Calculated properties

Q: What does DFT-PBE give for In2ScYN4 (Pmm2) (uniaxially strained by -0.8% along [100])?
A: The longest Sc bond length in the first coordination shell is 2.380 angstrom and the mean lateral strain ε_lat is 0.185 %.

Task: estimate the PET-OMat-S (machine-learned potential) result for TaReS2Se2 (P3m1) (remark: doubtful: it includes the strain energy of another functional's geometry).
Answer: formation energy per atom -0.54 eV atom⁻¹